Calculations on LiScSn2O6 in No. 146 (-1.2% uniaxial strain parallel to [0001]) with GGA-PBEsol yield a calculated smallest direct gap of 2.867 eV.
Calculations on Y2SnN2 in No. 139 with OFR2 (remark: doubtful: it includes the strain energy of another functional's geometry) yield an energy of formation of -1.40 eV per atom.